[DFT-PBEsol] In₂AlP₂Sb (#44), Sn_Sb defect, sublattice concentration 1/5: lattice parameter a = 4.097 Å, lattice parameter b = 4.246 Å, unit cell dimension c = 18.21 Å, mean dopant–neighbour distance over the 4 closest atoms = 2.678 Å, ΔV/V (per-atom volumes) = -0.094 %
[DFT-PBEsol] Fe₃CoB₄ (#38), Ni_Fe defect (site 1 of 2), sublattice concentration 1/9: lattice parameter a = 6.004 Å, lattice parameter b = 2.809 Å, unit cell dimension c = 7.285 Å, mean dopant–neighbour distance over the 7 closest atoms = 2.123 Å, ΔV/V (per-atom volumes) = -0.075 %